Computed values

Compound	Symmetry	System	Functional	Remark	Result
ZnSnBi2	R3m, #160	neutral bismuth vacancy (VBi) (next to 3 Sn and 1 Zn), 28-atom supercell, referenced to the pure elements	WC	doubtful: it includes the strain energy of another functional's geometry	energy of formation 1.80 eV
O3-type NaCrS2	R-3m	neutral Cr vacancy, 28-atom cell, from the pure elements	DFT (PBEsol)	-	energy of formation 3.40 eV
Ca5Si3	Fmmm, #69	nickel-on-silicon substitution (NiSi) (8-fold site), substituted fraction x = 1/12	DFT (PBE)	doubtful: it includes the strain energy of another functional's geometry	energy of substitution 1.63 eV
ZrPtSi2	Pmn21, #31	(100) surface, 8.1-Å-thick slab	rev-vdW-DF2	-	WF 4.39 eV
rhombohedral Al4C3	-	neutral aluminum self-interstitial (Al_i), (0001)-oriented, in-plane biaxial strain of +1.5%, supercell size 49 atoms	DFT (PBEsol)	-	largest atomic shift in the host crystal 0.234 Å
Hf3SnO8	P-43m, #215	neutral oxygen vacancy (VO) (3-fold site), 24-atom simulation cell	DFT (PBE)	-	average outward displacement of the defect's nearest neighbors 0.092 Å; largest atomic shift in the host crystal 0.590 Å
Li2TaNbO6	R3, #146	mercury-on-lithium substitution (HgLi) (site 2 of 2), substituted fraction x = 1/8	LAK	doubtful: it includes the strain energy of another functional's geometry	energy of substitution 6.75 eV
CaLaAlO4	I4mm, #107	zinc-on-aluminum substitution (ZnAl), substituted fraction x = 1/5	r2SCAN meta-GGA	-	lattice parameter a 3.710 Å; unit-cell parameter c 12.47 Å; average of the 5 shortest interatomic distances from the doping site 1.952 Å; ΔV/V (per-atom volumes) 1.569 %